Computed values

Crystal & Case & Method & Remark & Result \\
\hline
β-Si$_{3}$N$_{4}$(0001) with OH and NH coverages of 6.0 and 6.0 nm⁻² & etch step (*N)SiF3 + HF(g) → *NH + SiF4(g) (HF breaking the last Si-N back bond, with a neighbouring group of the surface as the proton's relay; once the site has reacted with 2 HF), 1.50 nm² surface cell & r²SCAN+rVV10 & not checked against measurements; the surface is metastable, as it has a lower form & pre-reaction adsorption energy (negative = favorable) -0.67 eV; net energy change from isolated reactants to isolated products -0.53 eV; reaction energy E$_{rxn}$ (separated reactants to separated products, best of the sites sampled) -0.71 eV; reaction energy before product desorption (relative to isolated reactants) -0.94 eV \\
amorphous SiO2 with 4.1 F per nm² & etch step (*O)SiF3 + Cl(g) → *O• + SiClF3(g) (Cl• breaking the last Si-O back bond, from the Si side; once the site has reacted with 1 HF), at a site where one Si atom starts bonded to F at 1.56, F at 1.56, F at 1.57, O at 1.60 Å, 1.45 nm² cell & ωB97M-V//r²SCAN+rVV10 & not checked against measurements; one patch of a glass that a learned potential made; one site of one small amorphous model; the surface is metastable, as it has a lower form; without the halogen atom's spin-orbit coupling & pre-reaction adsorption energy, negative for a bound state -0.19 eV; energy of reaction between the separated reactants and the separated products 1.41 eV; ΔE from separated reactants to adsorbed products, prior to desorption 1.07 eV \\
(2×1)-reconstructed Si(100) surface with each dimer atom capped by a single H & etch step (*Si)SiBr3 + Br2(g) → *SiBr + SiBr4(g) (Br2 breaking the last Si-Si back bond; once the site has reacted with 2 HBr), 1.18 nm² surface cell & r²SCAN+rVV10 & not checked against measurements & pre-reaction adsorption energy (negative = favorable) -0.35 eV \\
hydroxylated monoclinic HfO$_{2}$($\bar{1}$11) surface bearing 2.3 terminal OH, 2.3 bridging OH and 2.3 H$_{2}$O per nm² & reaction O-H* + MoO2Cl2 → O-MoO2Cl* + HCl (first ligand exchange), 1.31 nm² supercell & HSE06-D3(BJ)//r²SCAN+rVV10 & not checked against measurements; includes a rearrangement of the surface; other bonds change too & adsorption energy prior to reaction (negative values indicate binding) -2.26 eV \\
H-terminated AlN(0001)-(2×2) with N adatoms & reaction CH3(g) + H* → CH4(g) (abstraction by a radical) at a surface N adatom, 1.00 nm² surface cell & RPBE//r²SCAN+rVV10 & not checked against measurements; an electron probably moves on adsorption; the surface has already gained unpaired spins & adsorption energy prior to reaction, negative for binding -0.22 eV \\
GaF$_{3}$(01$\bar{1}$2) at its fivefold site & ligand transfer F* + SiCl3(CH3) → Cl* + SiFCl2(CH3), which hands Cl to a top Ga atom (originally bonded to 5 F), 2.01 nm² surface cell & ωB97M-V//r²SCAN+rVV10 & not checked against measurements & pre-reaction adsorption energy, negative for a bound state -0.85 eV; ΔE from separated reactants to adsorbed products, prior to desorption -1.45 eV \\
otherwise H-terminated Ge(001)-(2×1) & reaction SiHCl3(g) → SiHCl2* + Cl* (dissociative adsorption; SiHCl2 goes to the Ge atom and Cl to the Ga atom) at the two atoms of one dimer (bare Ge and bare Ga), 2.56 nm² surface cell & rev-vdW-DF2//r²SCAN+rVV10 & not checked against measurements & adsorption energy prior to reaction, negative for binding -0.42 eV; reaction energy with the separated reactants as the zero of energy, to the product -1.27 eV \\
bare (100)-oriented MgO substrate & etch step *MgCl + HCl(g) → *MgCl-Cl + H (on 1 O) (HCl splitting its H-Cl bond; once the site has reacted with 1 HCl), 1.41 nm² surface cell & rev-vdW-DF2//r²SCAN+rVV10 & not checked against measurements & pre-reaction adsorption energy (negative = favorable) -0.68 eV \\
wurtzite-phase ZnO(0001) ALD starting surface with 5.6 bridging hydroxyls (OH) per nm² & reaction OH* + N2H4 → NHNH2* + H2O (surface group's replacement), 1.08 nm² surface cell & RPBE//r²SCAN+rVV10 & not checked against measurements; a more strongly bound state lies off this path; the polar slab has an unscreened field & adsorption energy prior to reaction, negative for binding -0.71 eV \\
β-ZrF4(100) & ligand transfer F* + SiCl4 → Cl* + SiFCl3, which hands Cl to a top Zr atom (originally bonded to 6 F; already with 2 Cl in place of as many F), 1.54 nm² cell & r²SCAN+rVV10 & not checked against measurements & pre-reaction adsorption energy, negative for a bound state -0.56 eV; ΔE from separated reactants to adsorbed products, prior to desorption 0.21 eV \\
otherwise H-covered Ge(001)-2×1 & reaction GeH3SiH3(g) → GeH2SiH3* + H* (dissociative adsorption) at the two atoms of one dimer (bare Ge and bare Ge), 2.56 nm² cell & r²SCAN+rVV10 & not checked against measurements & adsorption energy prior to reaction, negative for binding -0.54 eV; reaction energy with the separated reactants as the zero of energy, to the product -2.00 eV \\
NH$_{2}$/OH/NH-terminated a-Si$_{2}$N$_{2}$O (1.7, 3.4 and 3.4 groups/nm², respectively) & etch step (*NH)2(*O)SiF + HF(g) → (*NH)2SiF2 + *OH (HF breaking the Si-O back bond, with a neighbouring group of the surface as the proton's relay), site: Si, initial bonds (Å): F 1.59, O 1.64, N 1.69, N 1.71, bond broken: 1.64 Å, cell area: 1.18 nm² & r²SCAN+rVV10 & not checked against measurements; one patch of a glass that a learned potential made; one site of one small amorphous model; the surface is metastable, as it has a lower form & pre-reaction adsorption energy (negative = favorable) -0.99 eV; product energy relative to the separated reactants at the best site found -0.85 eV \\
clean InAs(001) with the β2(2×4) reconstruction & reaction GaCl3(g) → GaCl2* + Cl* (dissociative adsorption) at the two atoms of one dimer (bare As and bare As), top dimer, 2.96 nm² surface cell & RPBE//r²SCAN+rVV10 & not checked against measurements & adsorption energy prior to reaction, negative for binding -0.75 eV; reaction energy with the separated reactants as the zero of energy, to the product 0.91 eV; energy of the product at the best site found, relative to the separated reactants 0.38 eV \\
zb-ZnS(110) at one H$_{2}$S per top-layer Zn, with 1/3 of the H$_{2}$S dissociated into SH and H & reaction S-H* + InMe3 → S-InMe2* + CH4 (first ligand exchange), 1.22 nm² surface cell & HSE06-D3(BJ)//r²SCAN+rVV10 & not checked against measurements & adsorption energy prior to reaction, negative for binding -0.97 eV; E(separated products) − E(separated reactants) -2.74 eV; energy of the adsorbed products relative to the separated reactants, before desorption -2.96 eV; desorption energy of the gas-phase product 0.22 eV \\
bare AlSb(110) surface & reaction Si2H6(g) → SiH3* + SiH3* (dissociative adsorption; SiH3 goes to the Sb atom and SiH3 to the Al atom) at two bonded surface atoms (bare Al and bare Sb), 1.61 nm² surface cell & HSE06-D3(BJ)//r²SCAN+rVV10 & not checked against measurements & adsorption energy prior to reaction, negative for binding -0.92 eV; reaction energy with the separated reactants as the zero of energy, to the product -1.17 eV \\
anatase TiO$_{2}$(101) without adsorbates & reaction MeOH → OMe* + H* (dissociative adsorption), 1.16 nm² supercell & HSE06-D3(BJ)//r²SCAN+rVV10 & not checked against measurements & adsorption energy prior to reaction (negative values indicate binding) -1.10 eV; E$_{rxn}$ of the product vs. separated reactants -0.83 eV \\